Computed values

[Boltzmann equation in r2SCAN] Ca₂GeSiN₄ (Pc, #7), temperature: 900: average lattice thermal conductivity at 900 K from the Boltzmann transport equation with r2SCAN = 4.27 W m-1 K-1, r2SCAN BTE phonon thermal conductivity κ_ph in the direction of poorest heat conduction at 900 K = 3.54 W m-1 K-1, max/min LTC anisotropy at 900 K (DFT-r2SCAN + BTE) = 1.50, r2SCAN BTE mode-averaged phonon linewidth normalized by frequency at 900 K = 3.68 %, fractional contribution of intermode tunnelling to κ_ph at T = 900 K from the phonon Boltzmann equation in r2SCAN = 14.61 %